Calculated properties

With r²SCAN+D3(BJ), we obtain for ordered As0.5P0.5Bi2 (Cm, No. 8) a density of 8.418 g/cm³, a mean distance to the nearest neighbour of 2.749 Å, a lattice constant a of 11.84 Å, a lattice constant b of 4.169 Å, a lattice constant c of 8.360 Å and a β of the conventional cell of 115.7 °.